{"compound": "Cs3SrNi2F9", "space_group": "P-3m1", "method": "r2SCAN+U", "conduction-band effective mass parallel to the ab plane [m₀]": 18}
{"compound": "Rb5PaO5", "space_group": "C2/c", "method": "HSE06 hybrid DFT", "calculated minimum direct band gap [eV]": 3.13, "calculated SOC-corrected band gap [eV]": 2.87, "calculated SOC-corrected minimum direct gap [eV]": 2.90}
{"compound": "Y5P4Se", "space_group": "Immm", "method": "r2SCAN meta-GGA", "rigidity modulus [GPa]": 63.5, "Young's modulus (Y) [GPa]": 154, "Poisson's ratio ν": 0.21, "D_calc [g/cm3]": 4.66, "incompressibility K [GPa]": 89.6, "universal elastic anisotropy (AU)": 0.42}
{"compound": "HgMn(SeCN)4", "space_group": "I-4", "method": "r2SCAN meta-GGA", "electron effective mass mn* (density of states) [m₀]": 1.5, "conduction-band effective DOS at 300 K [cm⁻³]": 4.6e+19, "E(next same-spin CB) − E(lowest CB) [eV]": 0.02, "hole eff. mass [m₀]": 4.3, "valence band DOS mass [m₀]": 5.1, "valence band effective density of states Nv at 300 K [cm⁻³]": 2.9e+20}